Computed values

With HISS, we obtain for Cu2In intermetallic (Cmcm) (at 8 GPa) a density of states within about 0.2 eV of the Fermi energy of 0.161 states/eV per atom.
Calculations on TaVTi4Ga2 intermetallic (I4/mmm) with hybrid DFT (HSE06) yield a density of states within about 0.2 eV of the Fermi energy of 0.528 states/eV per atom, a spin polarization near EF of -40.70 % and a highest spin moment of any atom of 2.554 μ_B.